First-principles data

r2SCAN run on intermetallic Zr3Cu (#221), uniaxial [111] strain of -0.5% finished: lattice constant a = 4.301 Å, density = 7.040 g/cm³, mean distance to the nearest neighbour = 3.034 Å, shortest distance from Cu to its first shell of neighbours = 3.034 Å, longest distance from Cu to its first shell of neighbours = 3.048 Å, mean transverse strain = 0.201 %
PBEsol run on intermetallic AlCu (#221) finished: lattice constant a = 2.961 Å, density = 5.791 g/cm³, mean distance to the nearest neighbour = 2.564 Å; vs experiment: AlCu (body-centered orthorhombic): density = 5.13 g/cm³
PBE run on In2GaAs2Sb (P-3m1), -1.6% biaxial strain in the (0001) plane finished: lattice constant a = 3.933 Å, lattice constant c = 10.62 Å, density = 6.662 g/cm³, mean distance to the nearest neighbour = 2.822 Å, shortest distance from Ga to its first shell of neighbours = 2.724 Å, longest distance from Ga to its first shell of neighbours = 2.724 Å
PBE run on zirconium hafnium titanium oxide ZrHfTi2O8 (#2), +2% equibiaxial strain in (001) finished: lattice constant a = 4.878 Å, lattice constant b = 5.775 Å, lattice constant c = 5.631 Å, density = 5.663 g/cm³, mean distance to the nearest neighbour = 1.992 Å, shortest distance from Ti to its first shell of neighbours = 1.969 Å
PBE run on zirconium niobium fluoride ZrNbF6 (#225) finished: lattice constant a = 8.360 Å, density = 3.389 g/cm³, mean distance to the nearest neighbour = 2.085 Å, shortest distance from Zr to its first shell of neighbours = 2.083 Å, longest distance from Zr to its first shell of neighbours = 2.083 Å
PBE run on As1 Ga1 In1 Sb1 (#25) finished: lattice constant a = 4.360 Å, lattice constant b = 4.393 Å, lattice constant c = 6.232 Å, density = 5.304 g/cm³, mean distance to the nearest neighbour = 2.626 Å
PBEsol run on Hf2PtNiSn2 (R3m), -0.75% biaxial strain in the (0001) plane finished: lattice constant a = 4.336 Å, lattice constant c = 21.52 Å, density = 12.06 g/cm³, mean distance to the nearest neighbour = 2.627 Å, shortest distance from Pt to its first shell of neighbours = 2.679 Å, longest distance from Pt to its first shell of neighbours = 2.751 Å
PBE run on GeSi2N4 (Pm), +0.5% uniaxial strain along [100] finished: lattice constant a = 7.825 Å, lattice constant b = 2.983 Å, lattice constant c = 7.812 Å, density = 3.882 g/cm³, mean distance to the nearest neighbour = 1.758 Å, shortest distance from N to its first shell of neighbours = 1.730 Å
PBE run on chromium aluminum arsenide Cr4Al13As4 (#216) finished: lattice constant a = 11.05 Å
PBE run on ordered In0.5Ga0.5Te (#23), +0.8% equibiaxial strain in (001) finished: lattice constant a = 7.066 Å, lattice constant b = 8.463 Å, lattice constant c = 8.434 Å, density = 5.792 g/cm³, mean distance to the nearest neighbour = 2.920 Å, shortest distance from Te to its first shell of neighbours = 2.696 Å
PBE run on As2 Ga7 P4 Sb1 (#160), uniaxial [0001] strain of -0.75% finished: lattice constant a = 4.018 Å, lattice constant c = 68.42 Å, density = 4.600 g/cm³, mean distance to the nearest neighbour = 2.416 Å, shortest distance from Sb to its first shell of neighbours = 2.567 Å, longest distance from Sb to its first shell of neighbours = 2.663 Å
r2SCAN run on ThSbTe (P4/nmm) finished: lattice constant a = 4.450 Å, lattice constant c = 9.175 Å, density = 8.802 g/cm³, mean distance to the nearest neighbour = 3.242 Å, shortest distance from Te to its first shell of neighbours = 3.297 Å, longest distance from Te to its first shell of neighbours = 3.365 Å
PBE run on ordered Sc0.8In0.2N (#166), -3% equibiaxial strain in (0001) finished: lattice constant a = 3.134 Å, lattice constant c = 39.83 Å, density = 5.363 g/cm³, mean distance to the nearest neighbour = 2.233 Å, shortest distance from In to its first shell of neighbours = 2.296 Å, longest distance from In to its first shell of neighbours = 2.296 Å
PBEsol run on Fe2Co3Ag3 (P4mm) finished: lattice constant a = 3.822 Å, lattice constant c = 7.208 Å, density = 9.653 g/cm³, mean distance to the nearest neighbour = 2.506 Å, shortest distance from Co to its first shell of neighbours = 2.389 Å, longest distance from Co to its first shell of neighbours = 2.723 Å
PBEsol run on Co1 Cu1 Ge1 Si1 (#6), uniaxial [010] strain of -1.6% finished: lattice constant a = 5.305 Å, lattice constant b = 3.332 Å, lattice constant c = 5.833 Å, density = 7.189 g/cm³, mean distance to the nearest neighbour = 2.310 Å, shortest distance from Ge to its first shell of neighbours = 2.309 Å
PBEsol run on Pt3Cd3Ge2 (Pmm2) finished: lattice constant a = 3.967 Å, lattice constant b = 6.871 Å, lattice constant c = 5.299 Å, density = 12.28 g/cm³, mean distance to the nearest neighbour = 2.643 Å